When W_1 on Mo(211) is calculated with transition-state theory on PBEsol with r2SCAN+rVV10's prefactor (remark: the same calculation in r2SCAN+rVV10 missed its lab check on barriers; the adatom is metastable, as it's lower once it enters or rearranges the surface), the rate per path of hopping in the easiest direction (25 °C) is 12 s⁻¹, the rate per path of hopping in the easiest direction (100 °C) is 2100 s⁻¹, the rate per path of hopping in the easiest direction (250 °C) is 800000 s⁻¹ and the rate per path of hopping in the easiest direction (400 °C) is 2.1e+07 s⁻¹.
When a lone Ir atom adsorbed on Pt(111) with both in-plane lattice constants expanded by 1.5% is calculated with transition-state theory on RPBE with PBEsol's prefactor (remark: not checked against measurements; functionals disagree on its spin), the rate per path of hopping in the easiest direction (25 °C) is 16000 s⁻¹, the rate per path of hopping in the easiest direction (100 °C) is 770000 s⁻¹, the rate per path of hopping in the easiest direction (250 °C) is 6.2e+07 s⁻¹ and the rate per path of hopping in the easiest direction (400 °C) is 7.1e+08 s⁻¹.
When an individual Pt adatom on the TiN(111) slab whose next-layer N sites are saturated with adsorbed NH is calculated with transition-state theory on rev-vdW-DF2 (remark: the same calculation in r2SCAN+rVV10 missed its lab check on barriers; the adatom is metastable, as it's lower once it enters or rearranges the surface; it has partly or wholly broken a bond of the surface; an idealized termination; the prefactor is assumed, and may be tenfold off), the rate per path of hopping in the easiest direction (25 °C) is 2.1e+10 s⁻¹, the rate per path of hopping in the easiest direction (100 °C) is 8.3e+10 s⁻¹ and the rate per path of hopping in the easiest direction (250 °C) is 4.3e+11 s⁻¹.
When a single Si adatom on α-quartz SiO2(0001) with 9.7 geminal silanols per nm² is calculated with transition-state theory on rev-vdW-DF2 with r2SCAN+rVV10's prefactor (remark: the same calculation in r2SCAN+rVV10 missed its lab check on barriers; the adatom is only metastable, as it can react with the surface), the rate per path of hopping in the easiest direction (25 °C) is 8500 s⁻¹, the rate per path of hopping in the easiest direction (100 °C) is 660000 s⁻¹, the rate per path of hopping in the easiest direction (250 °C) is 9.6e+07 s⁻¹ and the rate per path of hopping in the easiest direction (400 °C) is 1.5e+09 s⁻¹.
We ran transition-state theory on PBEsol with r2SCAN+rVV10's prefactor on Ag_1 on Au(111) (remark: the same calculation in r2SCAN+rVV10 missed its lab check on barriers) and found that its rate per path of hopping in the easiest direction (25 °C) is 3.2e+10 s⁻¹ and its rate per path of hopping in the easiest direction (100 °C) is 7e+10 s⁻¹.
When a single Cr_ad on Si(111) with all top-layer Si atoms singly Cl-terminated is calculated with transition-state theory on PBEsol with r2SCAN+rVV10's prefactor (remark: the same calculation in r2SCAN+rVV10 missed its lab check on barriers; the adatom is metastable, as it's lower once it enters or rearranges the surface), the rate per path of hopping in the easiest direction (25 °C) is 6.5e+09 s⁻¹, the rate per path of hopping in the easiest direction (100 °C) is 2.4e+10 s⁻¹ and the rate per path of hopping in the easiest direction (250 °C) is 1e+11 s⁻¹.